Simulation summary

formula, symmetry, system, method, remark, result
ruthenium(IV) oxide, P4₂/mnm, "brittle cleavage parallel to the (001) crystallographic plane, rutile-type structure", r²SCAN, this method missed its lab check; leaves out plastic flow and lattice trapping, Griffith mode-I fracture toughness (lowest over the crack front's directions) 1.26 MPa m^0.5; Griffith mode-I fracture toughness (highest over the crack front's directions) 1.31 MPa m^0.5
tetragonal SrTiO3, I4/mcm, "Co on Ti's site, charge -2, spin 3/2, about Ci symmetry, nucleus: Ti with 6 O at 1.82 to 2.05 Å, 3.85 Å from the atom with the most spin, mean of 2 alike", r2SCAN on HSE06 geometries, not checked against measurements; some of the distortion may be the host's own, quadrupole coupling eQVzz/h of ⁴⁷Ti -17.4 MHz
amorphous In-Ga-Zn oxide (In:Ga:Zn = 4:1:1), -, "Ga atom (bonded to 5 O; 3.24 Å from the defect) at an O vacancy (charge 0; the missing O was bonded to 3 In and 1 Zn; nearest metals In at 1.9 Å, In at 2.2 Å, Zn at 2.5 Å, In at 2.6 Å and Ga at 3.2 Å)", r²SCAN, not checked against measurements; a learned potential made the glass; with the core hole its sign may differ, initial-state Ga 1s binding-energy shift (relative to its element's mean in the defect-free film) -0.30 eV; initial-state Ga 1s binding-energy shift (relative to the same atom without the defect) -0.02 eV
reaction NiCp2(g) + 1/3 (CH3)2NNH2(g) → Ni(s) + 2 CpH(g) + 2/3 HCN(g), -, -, rev-vdW-DF2, "this method missed its lab check, putting depositions too far uphill", electronic reaction energy 0.10 eV; reaction free energy with each gas at 1 bar (200 °C) -1.02 eV; reaction free energy with each gas at 1 bar (300 °C) -1.22 eV; reaction free energy with each gas at 1 bar (400 °C) -1.43 eV
aqueous cleavage of the Si-O bond of Si(OH)F2-OH by HF2⁻ with NH4⁺, -, "3 further explicit waters, etchant at 1 mol/L, its parts already together, associative path", DLPNO-CCSD(T)/CBS//B3LYP-D4 plus ωB97M-V/SMD solvation, this method missed its lab check; the change with temperature is unreliable, "log10 of the Eyring rate per bond in s⁻¹ (80 °C, 1 mol/L of preassociated etchant) 6.9"
prereactive complex of the gas-phase abstraction Sc(N(CH₃)₂)3 + NH₂ → Sc(CH₃NCH₂)(N(CH₃)₂)2 + NH₃, -, doublet, ωB97X-D3(BJ), -, entropy at 298 K and 1 bar relative to the separated reactants -129.8 J/(mol K); Sc-N distance (additional bond between the two reactants) 2.03 Å; Sc-N Mayer bond order (additional bond between the two reactants) 0.94; total Hirshfeld charge on the first reactant's atoms 0.29 e; net spin population on the first reactant's atoms 0.99
the reaction Al(N(CH3)2)2(iPr-amd)* → Al(N(CH3)2)(iPr-amd)* + N(CH3)2* on Al-terminated NiAl(100), -, "iPr-amd: N,N'-diisopropylacetamidinate", RPBE//rev-vdW-DF2, the top lies below the separated reactants or products, activation barrier from the adsorbed reactant -0.39 eV; energy of the transition state relative to the gas-phase reactant -0.34 eV
amorphous In-Ga-Zn-O (In:Ga:Zn = 3:1:1), -, "O atom (bonded to 4 In; 2.63 Å from the defect) at an O vacancy holding two H (charge +2; as one H on metal and a hydroxyl; the missing O was bonded to 2 In and 1 Ga; nearest metals Ga at 1.7 Å, In at 2.3 Å, In at 2.9 Å, In at 3.3 Å and Zn at 3.4 Å)", LAK on r2SCAN geometries, "such values missed their lab check; a learned potential made the glass; includes a lasting rearrangement of the glass; the sign means little, as η is near 1", quadrupole coupling C_Q of ¹⁷O 1.93 MHz
SiO₂-covered Si₃N₄, -, Si atom (bonded to 3 N at 1.79 to 2.07 Å; 3.5 Å from the defect's centre; 6.2 Å into the amorphous Si3N4 from the other interface) at an N vacancy (charge -3; 4.6 Å into the amorphous Si3N4 from the interface) in a stack, PBEsol ΔSCF on HSE06 geometries, atoms' shifts narrowly missed their lab check; one small model of the interface; atoms move off their sites; the frozen core made Si's shifts 12% too large in test molecules; not converged with the cell's size, core-level Si 2p binding-energy shift (relative to the mean line inside the amorphous Si3N4 without the defect) -2.94 eV; initial-state part of the Si 2p shift (relative to the mean line inside the amorphous Si3N4 without the defect) -2.74 eV
interstitial O near the interface of SiO2 on Si(111), -, "2.9 Å into the amorphous SiO2 from interface 1, bonded to 1 O + 1 Si at charge 0, bonded to 2 Si at charge -2", HSE06, one site in one model; includes a wider rearrangement of the stack; this method missed its lab check, effective correlation energy U (charge -1) -0.96 eV
"aqueous cleavage of the Ge-Si bond of GeH2-Si on an edge of a ten-atom cage cut from silicon and capped with H, as on a (100) face, with Si elsewhere (a cluster model of SiGe) by F⁻", -, "3 further explicit waters, etchant at 1 mol/L, direct path with no adduct", r2SCAN-D4/SMD//B3LYP-D4, this method missed its lab check; the change with temperature is unreliable; ωB97M-V's barriers for Ge and SiGe are far above those from measured etch rates, "log10 of the Eyring rate per bond in s⁻¹ (80 °C, 1 mol/L of etchant) -11.5"
adatom of F on the S face of free-standing Janus 2H-WSSe monolayer, -, -, HSE06, not checked against measurements, formation energy when neutral (from F2 gas) -0.24 eV